compound	space group	case	method	remark	result
hexagonal zirconium(II) oxide	P$\bar{6}$2m, #189	cobalt substituting for zirconium (3-fold site), site fraction 1/18	r²SCAN+rVV10	-	substitution energy 4.96 eV
Zr5AlC2	P-6m2	-	r²SCAN	-	density of states within about 0.4 eV of the Fermi level 0.494 states/eV per atom
N$_{4}$NbTa$_{2}$Zr	P$\bar{6}$m2, #187	(11$\bar{2}$0) surface, 7.5 Å thick film	r²SCAN	-	density of states within about 0.2 eV of the Fermi level 0.553 states/eV per atom
As$_{3}$Ga$_{5}$Se$_{3}$	Pmm2, #25	-	LDA	doubtful: the gap is so narrow that the bands may be inverted	hole mass (harmonic mean over directions) 0.355 m_e
delafossite copper(I) gallium oxide	-	sodium substituting for gallium, 25% Na substitution	CAM-B3LYP	-	theoretical gap between filled and empty levels 1.831 eV; net spin moment of the cell 2 μB; largest spin moment on one atom 0.496 μB
AsP3	Cm	Sn substituting for As, 1 in 12	r²SCAN+D3(BJ)	-	lattice constant a 10.51 Å; lattice constant b 3.367 Å; lattice constant c 5.836 Å; mean distance from the doped site to its 3 nearest neighbours 2.603 Å; change in volume per atom -2.695 %
CuFeZr$_{3}$	C2/m, #12	(100) surface, 7.8 Å thick film	PET-OMat-S (machine-learned potential)	doubtful	surface energy 1.44 J/m²
PtTe5	P2/m	(100) surface, 10.2 Å film	r²SCAN	-	density of states within about 0.2 eV of the Fermi level 0.571 states/eV per atom
BrClP$_{2}$Sr$_{4}$	P2/m, #10	-	r²SCAN	doubtful	mean electron mass 0.46 electron masses
Br$_{2}$Cl$_{4}$Tl$_{2}$Zr	C2/m, #12	-	WC	-	bulk modulus 14 GPa
V2PdCu	P4/mmm	neutral Pd-on-V antisite, 32-atom cell	HSE06	-	density of states within about 0.4 eV of the Fermi level 0.621 states/eV per atom
TaNb7N8	P-6m2	-	HSE06	-	density of states within about 0.4 eV of the Fermi level 0.137 states/eV per atom; energy of mixing from NbN and TaN in the P63/mmc structure -2.422 meV/atom
CuGaMg$_{3}$Y$_{3}$Zn	P3, #143	neutral yttrium self-interstitial, supercell of 27 atoms	WC	-	density of states within about 0.4 eV of the Fermi level 0.682 states/eV per atom
KLiO$_{4}$Se	Imm2, #44	-	HSE06	doubtful	hole mass (harmonic mean over directions) 2.320 m_e
barium bismuth oxide (BaBiO$_{3}$)	P$\bar{1}$, #2	-	HSE03	-	density of states within about 0.4 eV of the Fermi level 0.007 states/eV per atom
Fe$_{4}$Ni$_{5}$Pt$_{4}$	I4/m, #87	-	SOGGA	doubtful: it includes the strain energy of another functional's geometry	energy of formation -0.09 eV per atom
SrCa3Zn2	P4mm	neutral Sr vacancy, 24-atom cell	r²SCAN+SOC	-	density of states within about 0.4 eV of the Fermi level 0.835 states/eV per atom
HgMgSe$_{4}$Zn$_{2}$	I$\bar{4}$2m, #121	-	PET-OMat-S+D3(BJ) (machine-learned potential)	-	shear modulus (Hill average) 19.53 GPa; Young's modulus (Hill average) 52.34 GPa; elastic constant C11 68.23 GPa; elastic constant C12 46.47 GPa; elastic constant C13 47.14 GPa; elastic constant C33 74.35 GPa
Sn3O4	P21/c	Pt substituting for Sn (6-fold site), 1 in 12	optB88-vdW	doubtful: it includes the strain energy of another functional's geometry	substitution energy 3.26 eV
Hf$_{3}$Se$_{6}$Te$_{4}$Zr$_{2}$	P3m1, #156	-	r²SCAN+D3(BJ)	-	lattice constant a 3.839 Å; lattice constant c 32.23 Å
Li$_{2}$N$_{5}$Ta$_{3}$	C2/m, #12	niobium substituting for tantalum (site 2 of 3), 5.56% Nb substitution	HSEsol	-	density of states within about 0.4 eV of the Fermi level 0.090 states/eV per atom
InSSbSn	R3m, #160	-	PBEsol	-	shear modulus (Hill average) 15.08 GPa; Young's modulus (Hill average) 39.59 GPa; elastic constant C11 76.11 GPa; elastic constant C12 48.70 GPa; elastic constant C13 13.73 GPa; elastic constant C33 42.57 GPa
CaCu2Zn2	I4/mmm	(100) surface, 6.2 Å film	HSE06	doubtful: it includes the strain energy of another functional's geometry	surface energy 0.89 J/m²
PdPt3Ni4Sn8	I4mm	-	r²SCAN	-	volume 18.2 Å³ per atom